Formula	Symmetry	System	Method	Remark	Work function φ [eV]	experiment
SrBi$_3$	-	(111) thin film, ≈12-Å-thick layer	PW91	-	3.71	-
HfNb$_3$S$_8$	P$\bar{3}$m1	two-dimensional crystal, 2-layer stack	PBE+D3(BJ)	-	5.40	-
HfSeTe	P3m1	sheet, 1 layer	PBE+D3(BJ)	-	4.78	-
Ge$_3$C(11$\bar{2}$0) surface	P$\bar{6}$m2	t$_{film}$ = 5.4 Å	r2SCAN meta-GGA	-	4.69	-
PbTl$_2$GeTe$_2$	R3m	two-dimensional crystal, 2-layer stack	DFT-LDA	-	5.05	-
Ti2SiGe	C2/m	(010) surface, 5.4 Å film	PW91	-	4.07	-
Te	-	(0001) thin film, approx. thickness 14 Å, Se instead of the outermost Te	DFT (PBEsol)	doubtful: this method may have relaxed the cell to another structure than the given one	5.09	-
TaW	-	(010) thin film, approximately 9 Å thick, {110} in cubic notation, with niobium replacing the outermost tantalum	DFT (PBEsol)	-	4.74	-
W$_2$MoSi$_6$(001) surface	C222	t$_{film}$ = 6.6 Å	DFT (PBEsol)	-	4.39	-
Nb4C3	R3m	(11-20) surface, 7.8 Å film	DFT (PBE)	-	3.69	-
WN$_2$(11$\bar{2}$0) surface	P$\bar{6}$m2	t$_{film}$ = 7.2 Å	DFT-LDA	-	4.28	-
Sr$_2$Pt$_2$Cd(100) surface	Immm	t$_{film}$ = 4.5 Å	r2SCAN meta-GGA	-	3.10	-
FePtSi$_4$(11$\bar{2}$0) surface	R$\bar{3}$m	t$_{film}$ = 5.7 Å	DFT (PBE)	doubtful	4.82	-
HfTaC$_2$(110) surface	P4/mmm	t$_{film}$ = 9.0 Å	DFT (PBEsol)	-	3.58	-
TiN(001) surface	-	t$_{film}$ = 6.4 Å	DFT (PBE)	-	2.88	TiN (Fm-3m): work function 3.75 eV
In$_2$AlP$_2$Sb(010) surface	Imm2	t$_{film}$ = 6.4 Å	DFT-LDA	-	4.78	-
C$_3$Si(11$\bar{2}$0) surface	R3m	t$_{film}$ = 7.1 Å	DFT (PBE)	-	5.01	-
BiTaS4	Cm	sheet, 1 layer	PBE+D3(BJ)	-	6.15	-
CoPdSi$_2$(100) surface	P2$_1$	t$_{film}$ = 13.8 Å	DFT (PBE)	-	4.65	-
HfVSi$_4$(010) surface	Amm2	t$_{film}$ = 5.4 Å	WC	-	4.60	-
Ni2AuSn	Fm-3m	(110) surface, 4.3 Å film	DFT (PBE)	-	4.64	-
Ru$_3$Ga(100) surface	I4/mmm	t$_{film}$ = 5.6 Å	DFT-LDA	-	5.13	-
RhGe	Pnma	(100) surface, 5.7 Å film	DFT (PBEsol)	doubtful	4.85	-
Cr$_3$GeN(100) surface	P$\bar{4}$2$_1$m	t$_{film}$ = 5.3 Å	DFT (PBE)	doubtful	4.21	-